Ta2CuO6 in P-1, (100) face, t_film = 7.3 Å by r2SCAN+rVV10 (remark: not the ground state; doubtful: it includes the strain energy of another functional's geometry) -> E_surf 1.03 J m-2
Pt3Rh in Pm-3m, (111) face, t_film = 6.7 Å by DFT-LDA (remark: doubtful: it includes the strain energy of another functional's geometry) -> E_surf 2.28 J m-2
Fe3S in I-4, (100) face, t_film = 8.9 Å by GAM (remark: doubtful: it includes the strain energy of another functional's geometry) -> E_surf 0.88 J m-2
Sn2Sc2Mg in P4/mbm, (100) face, t_film = 7.4 Å by DFT-LDA (remark: doubtful: it includes the strain energy of another functional's geometry) -> E_surf 1.26 J m-2
Au, (11-20) face, t_film = 10.3 Å by PET-OMat-S (machine-learned potential) -> E_surf 0.85 J m-2 [lab value: Au (Fm-3m): mean surface energy = 1.37 J/m² (measurement temperature uncertain)]
AgLaO in P4/nmm, (100) face, t_film = 10.0 Å by MACE-MPA-0 (machine-learned potential) -> E_surf 0.67 J m-2
CuZrF6 in C2/m, (001) surface, 4.1 Å film by DFT (r2SCAN) -> E_surf 0.25 J m-2
Ir2Mg2Sr in I4/mmm, (100) face, t_film = 6.5 Å by DFT (PBEsol) -> E_surf 1.37 J m-2